First-principles data

crystal  space group  functional  λ_dip (reflectance) [nm]  reflectance at the dip [%]
IrNi₂Nb  Pmmn, #59  r²SCAN  540  59
In₂CuSr  Cmcm, #63  r²SCAN  700  52
InIr₂Si₂  I4/mmm, #139  r²SCAN  580  41
Sc8As3PS3  R-3m  r²SCAN  670  25
Zr₃C₂S  P6₃/mmc, #194  r²SCAN  410  30
Cu₆KP₂  P4/mmm, #123  r²SCAN  600  38
Rh₂Mg₂Ca  P4/mbm, #127  r²SCAN  460  49
Sn₂Zn₃Ru₂  Pnma, #62  r²SCAN  620  42
AlTaTiC  P6₃mc, #186  r²SCAN  490  41
Ga₄LaSr  P6/mmm, #191  r²SCAN  520  40
Ni₄MgP₂  P4₂/mnm, #136  r²SCAN  430  40
Pd₃CaO₄  Pm-3n, #223  r²SCAN  540  31
Al₂In₃Zr₃  P-62m, #189  r²SCAN  430  45
Sn₂Ag₄Sr₃  C2/m, #12  r²SCAN  720  53
Ni5InAl4  P4/mmm  r²SCAN  630  33
Ba2GeSi2  C2/m  r²SCAN  540  38
GaZn₂Ir₄Hf  P4/mmm, #123  r²SCAN  620  44
Ca2MgZn4Al3  P-4m2  r²SCAN  620  53
In₂Mg₅Sc  Amm2, #38  r²SCAN  510  61
Co₉FeNb₂  P4/mmm, #123  r²SCAN  390  61
Ru₅Nb₂GeB₂  P4/mbm, #127  r²SCAN  430  52
Ti4CuZn5  P4/mmm  r²SCAN  520  48
SnAgMg₆  P4/mmm, #123  r²SCAN  430  74
TiCu₂Sb  P4/mmm, #123  r²SCAN  540  43